First-principles data

[DFT (PBE)] wurtzite MgO(11-20) slab, film 9.9 angstroms in thickness: conduction band minimum below the vacuum level = 2.6 eV; vs experiment: MgO (Fm-3m): electron affinity = 1 eV